| Formula | Symmetry | Theory | Volume-normalised absorption cross-section of a small spherical particle in water over 400–700 nm [μm²/μm³] | Volume-normalised absorption cross-section of a small spherical particle in water over 700–1350 nm [μm²/μm³] |
|---|---|---|---|---|
| Sc3ZrRu4 | R-3m | r2SCAN | 12 | 9.7 |